Magnesium on the aluminum site in Ru<sub>2</sub>Al<sub>3</sub> (I4/mmm) (Al 2a site) was studied in PBEsol (remark: not checked against measurements), where its relative formation energy of Mg (most stable site = 0) under extreme Ru-rich conditions, at which a native defect forms at no energy cost equals 0.06 eV, its relative formation energy of Mg (most stable site = 0) under extreme Al-rich conditions, at which a native defect forms at no energy cost equals 0.95 eV and its formation energy relative to the most stable Mg site, at the midpoint of the chemical potential range equals 0.06 eV.

Magnesium on the rhodium site in RhAl (rhodium aluminide) (Pm-3m) was studied in r2SCAN (remark: not checked against measurements), where its relative formation energy of Mg (most stable site = 0) under extreme Rh-rich conditions, at which a native defect forms at no energy cost equals 4.12 eV, its relative formation energy of Mg (most stable site = 0) under extreme Al-rich conditions, at which a native defect forms at no energy cost equals 0.85 eV and its formation energy relative to the most stable Mg site, at the midpoint of the chemical potential range equals 2.48 eV.

Within r2SCAN, magnesium on the molybdenum site in MoSi<sub>2</sub> (moly disilicide) (I4/mmm) (remark: not checked against measurements) is found to have a relative formation energy of Mg (most stable site = 0) under extreme Mo-rich conditions, at which a native defect forms at no energy cost of 5.94 eV, a relative formation energy of Mg (most stable site = 0) under extreme Si-rich conditions, at which a native defect forms at no energy cost of 0.00 eV and a formation energy relative to the most stable Mg site, at the midpoint of the chemical potential range of 1.52 eV.

Magnesium on the aluminum site in NiAl (nickel monoaluminide) (Pm-3m) was studied in RPBE (remark: not checked against measurements), where its relative formation energy of Mg (most stable site = 0) under extreme Ni-rich conditions, at which a native defect forms at no energy cost equals 0.00 eV, its relative formation energy of Mg (most stable site = 0) under extreme Al-rich conditions, at which a native defect forms at no energy cost equals 0.00 eV and its formation energy relative to the most stable Mg site, at the midpoint of the chemical potential range equals 0.00 eV.

Within RPBE, a magnesium interstitial defect in Ni<sub>2</sub>Al<sub>3</sub> (P-3m1) (remark: not checked against measurements) is found to have a relative formation energy of Mg (most stable site = 0) under extreme Ni-rich conditions, at which a native defect forms at no energy cost of 0.32 eV, a relative formation energy of Mg (most stable site = 0) under extreme Al-rich conditions, at which a native defect forms at no energy cost of 0.00 eV and a formation energy relative to the most stable Mg site, at the midpoint of the chemical potential range of 0.03 eV.

Within RPBE, Mg on Al's site in CuAl (C2/m) (the 4i Al site whose nearest neighbor is Cu at 2.50 Å, cell with β = 125°) (remark: not checked against measurements) is found to have a relative formation energy of Mg (most stable site = 0) under extreme Cu-rich conditions, at which a native defect forms at no energy cost of 0.10 eV, a relative formation energy of Mg (most stable site = 0) under extreme Al-rich conditions, at which a native defect forms at no energy cost of 0.10 eV and a formation energy relative to the most stable Mg site, at the midpoint of the chemical potential range of 0.10 eV.

Mg on Nb's site in Al3Nb (I4/mmm) (D022 structure) was studied in r2SCAN (remark: not checked against measurements; may not be converged with the cell's size), where its relative formation energy of Mg (most stable site = 0) under extreme Al-rich conditions, at which a native defect forms at no energy cost equals 0.00 eV, its relative formation energy of Mg (most stable site = 0) under extreme Nb-rich conditions, at which a native defect forms at no energy cost equals 3.15 eV and its formation energy relative to the most stable Mg site, at the midpoint of the chemical potential range equals 0.96 eV.

Magnesium on the aluminum site in Mo<sub>3</sub>Al (Pm-3n) was studied in r2SCAN (remark: not checked against measurements), where its relative formation energy of Mg (most stable site = 0) under extreme Mo-rich conditions, at which a native defect forms at no energy cost equals 0.00 eV, its relative formation energy of Mg (most stable site = 0) under extreme Al-rich conditions, at which a native defect forms at no energy cost equals 0.82 eV and its formation energy relative to the most stable Mg site, at the midpoint of the chemical potential range equals 0.00 eV.

Magnesium on the aluminum site in Al<sub>3</sub>Zr (zirconium trialuminide) (I4/mmm) (D0_23-ordered, aluminum site at Wyckoff 4e) was studied in RPBE (remark: not checked against measurements), where its relative formation energy of Mg (most stable site = 0) under extreme Al-rich conditions, at which a native defect forms at no energy cost equals 0.98 eV, its relative formation energy of Mg (most stable site = 0) under extreme Zr-rich conditions, at which a native defect forms at no energy cost equals 0.05 eV and its formation energy relative to the most stable Mg site, at the midpoint of the chemical potential range equals 0.05 eV.

Within r2SCAN, magnesium on the scandium site in Al<sub>3</sub>Sc (scandium trialuminide) (Pm-3m) (remark: not checked against measurements) is found to have a relative formation energy of Mg (most stable site = 0) under extreme Al-rich conditions, at which a native defect forms at no energy cost of 0.00 eV, a relative formation energy of Mg (most stable site = 0) under extreme Sc-rich conditions, at which a native defect forms at no energy cost of 2.65 eV and a formation energy relative to the most stable Mg site, at the midpoint of the chemical potential range of 0.92 eV.

Magnesium on the silicon site in CoSi (cobalt monosilicide) (P2<sub>1</sub>3) was studied in RPBE (remark: not checked against measurements), where its relative formation energy of Mg (most stable site = 0) under extreme Co-rich conditions, at which a native defect forms at no energy cost equals 0.00 eV, its relative formation energy of Mg (most stable site = 0) under extreme Si-rich conditions, at which a native defect forms at no energy cost equals 0.53 eV and its formation energy relative to the most stable Mg site, at the midpoint of the chemical potential range equals 0.00 eV.

Within PBEsol, magnesium on the silicon site in NiSi (nickel monosilicide) (Pnma) (remark: not checked against measurements) is found to have a relative formation energy of Mg (most stable site = 0) under extreme Ni-rich conditions, at which a native defect forms at no energy cost of 0.00 eV, a relative formation energy of Mg (most stable site = 0) under extreme Si-rich conditions, at which a native defect forms at no energy cost of 0.66 eV and a formation energy relative to the most stable Mg site, at the midpoint of the chemical potential range of 0.00 eV.